Formula, Space group, System, Method, Remark, Result
wurtzite aluminium nitride, P6₃mc, "B replacing N, orientationally averaged, 1×10²⁰ cm⁻³ defects in the +4 charge state, B displaced on relaxation into an interstitial–vacancy-like pair, without phonon–carrier scattering", HSE06 (partly with r²SCAN force constants) + T-matrix and Boltzmann transport, the same calculation in r2SCAN missed its lab check on dopants that give free carriers; the defect's scattering is probably a little low, lattice thermal conductivity at room temperature with defect scattering from force-constant changes only 120 W/(m K)
baddeleyite-type hafnium dioxide, -, "V_O, three-coordinate O site, charge state q = 0, isotropic average", HSE06 (partly with r²SCAN force constants) + T-matrix and Boltzmann transport, the same calculation in r2SCAN missed its lab check; the host's anharmonic force constants fit less well than usual; a lower structure may have been missed; this charge state may not be the stable one, "phonon thermal conductivity at room temperature and a defect density of 1 × 10¹⁷ cm⁻³ 13.1 W/(m K); κph (T = 300 K, n_def = 1 × 10¹⁸ cm⁻³) 13.0 W/(m K); lattice thermal conductivity κl (300 K, 1e19 defects/cm³) 12.9 W/(m K); phonon thermal conductivity at room temperature and a defect density of 1 × 10²⁰ cm⁻³ 11.5 W/(m K); lattice thermal conductivity (LTC) with 1 × 10^21 defects/cm^3 at room temperature 7.42 W/(m K)"
zinc-blende InP, F-43m, "As on In's site, charge +2, no free-carrier scattering, 1e20 defects/cm³", HSE06 (partly with r²SCAN force constants) + T-matrix and Boltzmann transport, the same calculation in r2SCAN missed its lab check on dopants that give free carriers; the defect's scattering is probably a little low, lattice contribution to thermal conductivity at room temperature including boundary scattering with Lb = 20 nm 3.82 W/(m K); lattice contribution to thermal conductivity at room temperature including boundary scattering with Lb = 100 nm 8.67 W/(m K); lattice contribution to thermal conductivity at room temperature including boundary scattering with Lb = 1000 nm 19.9 W/(m K)
4H-carborundum, P6₃mc, "Sc replacing Si, 4H phase, silicon k position, q = -1, 1×10²⁶ defects/m³, no scattering by free electrons or holes", r²SCAN + T-matrix and Boltzmann transport, this method missed its lab check on dopants that give free carriers; the defect's scattering is probably a little low, in-plane (⊥ c) lattice thermal conductivity at room temperature 225 W/(m K); phonon thermal conductivity parallel to the c-axis at room temperature 190 W/(m K)
zinc-blende gallium(III) phosphide, -, "Cu replacing Ga, charge state -2, free-carrier scattering neglected, defect concentration 1 × 10²⁰ cm⁻³", HSE06 (partly with r²SCAN force constants) + T-matrix and Boltzmann transport, the same calculation in r2SCAN missed its lab check on dopants that give free carriers; the defect's scattering is probably a little low; the change in the bonds probably reaches beyond the atoms calculated, lattice thermal conductivity at room temperature with defect scattering from force-constant changes only 77.1 W/(m K)
α-aluminium oxide, R3̄c, "As replacing Al, neutral defects, 1 × 10²⁰ cm⁻³, directionally averaged", HSE06 (partly with r²SCAN force constants) + T-matrix and Boltzmann transport, the same calculation in r2SCAN missed its lab check, lattice contribution to thermal conductivity at room temperature including boundary scattering with Lb = 20 nm 10.5 W/(m K); lattice contribution to thermal conductivity at room temperature including boundary scattering with Lb = 100 nm 16.1 W/(m K); lattice contribution to thermal conductivity at room temperature including boundary scattering with Lb = 1000 nm 23.2 W/(m K)
bixbyite In2O3, Ia-3, "Zn on In's site, C2-symmetric In site, charge -1, no free-carrier scattering, 1e20 defects/cm³", HSE06 (partly with r²SCAN force constants) + T-matrix and Boltzmann transport, the same calculation in r2SCAN missed its lab check on dopants that give free carriers, "κL (300 K, defect mass perturbation only) 12.5 W/(m K)"
beta-gallia, -, "As replacing O, threefold-coordinated O site with two tetrahedral Ga neighbors, -1 charge state, As displaced off-site, free-carrier scattering neglected, defect concentration 1×10²⁰ cm⁻³, directionally averaged", PBEsol (partly with r²SCAN force constants) + T-matrix and Boltzmann transport, the same calculation in r2SCAN missed its lab check on dopants that give free carriers, "κL (300 K, defect mass perturbation only) 16.0 W/(m K)"
zinc-blende GeSi, F-43m, "Sn on Si's site, ordered model, neutral, 1e20 defects/cm³", r²SCAN + T-matrix and Boltzmann transport, "this method missed its lab check; the real, disordered material conducts heat much less well", "κL (300 K, defect mass perturbation only) 58.3 W/(m K); lattice thermal conductivity at room temperature with defect scattering from force-constant changes only 103 W/(m K)"
wurtzite GaN, P63mc, "Rh on Ga's site, charge +2, no free-carrier scattering, 1e20 defects/cm³, averaged over directions", PBEsol (partly with r²SCAN force constants) + T-matrix and Boltzmann transport, "the same calculation in r2SCAN missed its lab check on dopants that give free carriers; from a small supercell, whose images affect the defect strongly", "κL (300 K, defect mass perturbation only) 179 W/(m K)"
zinc-blende BP, F-43m, "Y on B's site, neutral, Y relaxed off the site", PBEsol (partly with r²SCAN force constants) + T-matrix and Boltzmann transport, "the same calculation in r2SCAN missed its lab check; may not be converged in the phonon mesh; from a small supercell, whose images affect the defect strongly", "phonon thermal conductivity at room temperature and a defect density of 1 × 10¹⁷ cm⁻³ 490 W/(m K); κph (T = 300 K, n_def = 1 × 10¹⁸ cm⁻³) 451 W/(m K); lattice thermal conductivity κl (300 K, 1e19 defects/cm³) 299 W/(m K); phonon thermal conductivity at room temperature and a defect density of 1 × 10²⁰ cm⁻³ 107 W/(m K)"
zinc-blende InAs, F-43m, "interstitial Si, charge +2, no free-carrier scattering", HSE06 (partly with r²SCAN force constants) + T-matrix and Boltzmann transport, the same calculation in r2SCAN missed its lab check on dopants that give free carriers; the defect's scattering is probably a little low, "phonon thermal conductivity at room temperature and a defect density of 1 × 10¹⁷ cm⁻³ 27.2 W/(m K); κph (T = 300 K, n_def = 1 × 10¹⁸ cm⁻³) 27.0 W/(m K); lattice thermal conductivity κl (300 K, 1e19 defects/cm³) 25.1 W/(m K); phonon thermal conductivity at room temperature and a defect density of 1 × 10²⁰ cm⁻³ 17.7 W/(m K); lattice thermal conductivity (LTC) with 1 × 10^21 defects/cm^3 at room temperature 9.13 W/(m K)"
argutite (germanium oxide), -, "N replacing O, charge state -1, free-carrier scattering neglected, defect concentration 1 × 10²⁰ cm⁻³", HSE06 (partly with r²SCAN force constants) + T-matrix and Boltzmann transport, the same calculation in r2SCAN missed its lab check on dopants that give free carriers; the defect's scattering is probably a little low, in-plane (⊥ c) lattice thermal conductivity at room temperature 41.6 W/(m K); phonon thermal conductivity parallel to the c-axis at room temperature 67.7 W/(m K)
ZnInGaO₄ (IGZO), R3m, "B replacing Zn, ordered approximant, net defect charge +1 e, 1×10²⁶ defects/m³, e-ph scattering omitted", PBEsol (partly with r²SCAN force constants) + T-matrix and Boltzmann transport, "the same calculation in r2SCAN missed its lab check on dopants that give free carriers; the defect's scattering is probably a little low; the real, disordered material conducts heat much less well", in-plane (⊥ c) lattice thermal conductivity at room temperature 20.1 W/(m K); phonon thermal conductivity parallel to the c-axis at room temperature 15.7 W/(m K)
diamond (carbon), -, "substitutional Ru atom, uncharged", r²SCAN + T-matrix and Boltzmann transport, "this method missed its lab check; rough, as it's largely extrapolated to long waves", lattice thermal conductivity (LTC) with 1 × 10^21 defects/cm^3 at room temperature 132 W/(m K)
MgO, Fm-3m, "P on Mg's site, charge +3, no free-carrier scattering", r²SCAN + T-matrix and Boltzmann transport, this method missed its lab check on dopants that give free carriers; the defect's scattering is probably a little low, "phonon thermal conductivity at room temperature and a defect density of 1 × 10¹⁷ cm⁻³ 53.8 W/(m K); κph (T = 300 K, n_def = 1 × 10¹⁸ cm⁻³) 53.6 W/(m K); lattice thermal conductivity κl (300 K, 1e19 defects/cm³) 51.9 W/(m K); phonon thermal conductivity at room temperature and a defect density of 1 × 10²⁰ cm⁻³ 42.0 W/(m K); lattice thermal conductivity (LTC) with 1 × 10^21 defects/cm^3 at room temperature 24.1 W/(m K)"
hexagonal indium(III) nitride, -, "V_N, charge state +3, free-carrier scattering neglected, defect concentration 1 × 10²⁰ cm⁻³", HSE06 (partly with r²SCAN force constants) + T-matrix and Boltzmann transport, the same calculation in r2SCAN missed its lab check on dopants that give free carriers; the defect's scattering is probably a little low; a lower structure may have been missed; this charge state may not be the stable one, in-plane (⊥ c) lattice thermal conductivity at room temperature 43.2 W/(m K); phonon thermal conductivity parallel to the c-axis at room temperature 45.5 W/(m K)
cubic boron monoarsenide, F4̄3m, "N in an interstitial position, defects of charge -1, ignoring scattering from mobile carriers", r²SCAN + T-matrix and Boltzmann transport, "this method missed its lab check on dopants that give free carriers; rough, as an atom is too loosely held to be harmonic", "phonon thermal conductivity at room temperature and a defect density of 1 × 10¹⁷ cm⁻³ 1430 W/(m K); κph (T = 300 K, n_def = 1 × 10¹⁸ cm⁻³) 1290 W/(m K); lattice thermal conductivity κl (300 K, 1e19 defects/cm³) 701 W/(m K); phonon thermal conductivity at room temperature and a defect density of 1 × 10²⁰ cm⁻³ 205 W/(m K); lattice thermal conductivity (LTC) with 1 × 10^21 defects/cm^3 at room temperature 71.6 W/(m K)"
β-trisilicon tetranitride, -, "O replacing N, isotropic average, defects of charge -1 at the N(2c) site on the C3 axis, excluding scattering by free carriers", HSE06 (partly with r²SCAN force constants) + T-matrix and Boltzmann transport, the same calculation in r2SCAN missed its lab check on dopants that give free carriers; the defect's scattering is probably a little low; this method makes the pure crystal's conductivity far too high, "phonon thermal conductivity at room temperature and a defect density of 1 × 10¹⁷ cm⁻³ 204 W/(m K); κph (T = 300 K, n_def = 1 × 10¹⁸ cm⁻³) 201 W/(m K); lattice thermal conductivity κl (300 K, 1e19 defects/cm³) 181 W/(m K); phonon thermal conductivity at room temperature and a defect density of 1 × 10²⁰ cm⁻³ 112 W/(m K); lattice thermal conductivity (LTC) with 1 × 10^21 defects/cm^3 at room temperature 47.4 W/(m K)"
zinc-blende gallium(III) antimonide, -, "Sn replacing Ga, charge state +1, free-carrier scattering neglected, defect concentration 1 × 10²⁰ cm⁻³", PBEsol (partly with r²SCAN force constants) + T-matrix and Boltzmann transport, the same calculation in r2SCAN missed its lab check on dopants that give free carriers; the defect's scattering is probably a little low; the host's gap nearly or wholly closes in this functional, lattice thermal conductivity at room temperature with defect scattering from force-constant changes only 27.7 W/(m K)
diamond cubic elemental silicon, -, "substitutional Gd atom, Gd relaxes away from the ideal site, net defect charge +1, phonon scattering by carriers not included", HSE06 (partly with r²SCAN force constants) + T-matrix and Boltzmann transport, "the same calculation in r2SCAN missed its lab check on dopants that give free carriers; rough, as it's largely extrapolated to long waves; from a small supercell, whose images affect the defect strongly", lattice thermal conductivity (LTC) with 1 × 10^21 defects/cm^3 at room temperature 13.8 W/(m K)
BN, F-43m, "P on B's site, charge +1, 1 unpaired electron, no free-carrier scattering, 1e20 defects/cm³", r²SCAN + T-matrix and Boltzmann transport, this method missed its lab check on dopants that give free carriers; leaves out scattering by the defect's spin or reorientation, "κL (300 K, defect mass perturbation only) 488 W/(m K)"
zinc-blende gallium(III) arsenide, -, "H replacing As, charge state -2, off-site H (interstitial–vacancy-like), free-carrier scattering neglected, defect concentration 1×10²⁰ cm⁻³", r²SCAN + T-matrix and Boltzmann transport, "this method missed its lab check on dopants that give free carriers; the defect's scattering is probably a little low; may not be converged in the phonon mesh; rough, as an atom is too loosely held to be harmonic", lattice thermal conductivity at room temperature with defect scattering from force-constant changes only 10.4 W/(m K)